Computed values

According to PBEsol (partly with r2SCAN force constants) + T-matrix and Boltzmann transport, a F atom occupying a C lattice site (FC) in zinc-blende silicon carbide (net charge +2, 1 unpaired e⁻, 1E20 defects/cc, free-carrier scattering omitted) (remark: the same calculation in r2SCAN missed its lab check on dopants that give free carriers; the defect's scattering is probably a little low; leaves out scattering by the defect's spin or reorientation; may not be converged in the phonon mesh; from a small supercell, whose images affect the defect strongly; rough, as an atom is too loosely held to be harmonic) has a lattice thermal conductivity at 300 K with a boundary scattering length of 20 nm of 29.1 W/(m·K), a lattice thermal conductivity at 300 K with a boundary scattering length of 100 nm of 62.8 W/(m·K) and a lattice thermal conductivity at 300 K with a boundary scattering length of 1000 nm of 104 W/(m·K).
According to r2SCAN + T-matrix and Boltzmann transport, a Zr atom occupying an Al lattice site (ZrAl) in aluminum nitride (orientation-averaged, defect charge -1, spin moment 2 μB, concentration 1·10²⁰ cm⁻³, neglecting scattering by free electrons and holes) (remark: this method missed its lab check on dopants that give free carriers; leaves out scattering by the defect's spin or reorientation) has a κL (300 K, defect mass perturbation only) of 162 W/(m·K).